Simulation summary

With PET-OMAD-S (machine-learned potential), we obtain for Ag1 As1 Lu2 Se2 (I4̄m2, #119) (in the AgIn₂AsSe₂ lattice) a wavenumber of the lowest-lying optical phonon at the Brillouin zone centre (negative if imaginary) of -45.90 cm⁻¹.